1. TiHf3Te2 in No. 99, (001)-oriented surface: r2SCAN+D4 surface energy 0.17 J/m2
2. K2SbAsF10 in P1: derived from HSE06, and from the study of self-trapping (r2SCAN+rVV10, with the carrier's self-interaction removed), with any spin-orbit correction calculated band gap (including any spin-orbit correction) minus the self-trapped hole level depth 1.68 eV